DFT results

Q: What does HSE06 give for Ge2 Mo2 Nb1 Zr1 [Pmn2₁]?
A: The calculated energy band gap is 0.00 eV.